First-principles data

Calculations on the insertion of AlF into the ClH2Si–F bond with OrbMol (a learned potential, on PBE0 structures) yield a complex binding energy of 18.43 kJ/mol, an E(TS) − E(separated reactants) for insertion of 87.66 kJ/mol and a ΔE_rxn of -76.47 kJ/mol. Calculations on the AlH insertion step at the H3Si–AsH2 bond with r2SCAN (PySCF) yield a complex binding energy of 37.14 kJ/mol, an E(TS) − E(separated reactants) for insertion of 9.57 kJ/mol and a ΔE_rxn of -168.70 kJ/mol. Calculations on the insertion of AlCl into the H3SiH2Si–Cl bond with CCSD(T) (Psi4, jul-cc-pV(D+d)Z) yield a complex binding energy of 12.86 kJ/mol, an E(TS) − E(separated reactants) for insertion of 72.81 kJ/mol and a ΔE_rxn of -130.64 kJ/mol. Calculations on the AlH insertion step at the H3SiH2Si–AsH2 bond with r2SCAN (PySCF) yield a complex binding energy of 33.47 kJ/mol, an E(TS) − E(separated reactants) for insertion of 1.27 kJ/mol and a ΔE_rxn of -173.24 kJ/mol. Calculations on the CCl2 insertion step at the H3Si–NH2 bond with OrbMol (a learned potential, on PBE0 structures) yield a complex binding energy of 43.19 kJ/mol and a ΔE_rxn of -220.10 kJ/mol. Calculations on the insertion of SiF2 into H3Ge-OSiH3 with OrbMol (a learned potential, on PBE0 structures) yield a complex binding energy of 41.20 kJ/mol, an E(TS) − E(separated reactants) for insertion of -3.88 kJ/mol and a ΔE_rxn of -221.97 kJ/mol. Calculations on the insertion of SiH(OH) into the H3Si–F bond with OrbMol (a learned potential, on PBE0 structures) yield a complex binding energy of 15.35 kJ/mol, an E(TS) − E(separated reactants) for insertion of 27.85 kJ/mol and a ΔE_rxn of -182.13 kJ/mol. With OrbMol (a learned potential, on PBE0 structures), we obtain for the GeHF insertion step at the H3Si–NH2 bond a complex binding energy of 81.82 kJ/mol, an E(TS) − E(separated reactants) for insertion of 32.70 kJ/mol and a ΔE_rxn of -92.09 kJ/mol.